formula  symmetry  functional  magnetization M [μB/atom]
intermetallic MgPd2Sn  P4/mmm  DFT-r2SCAN  0.00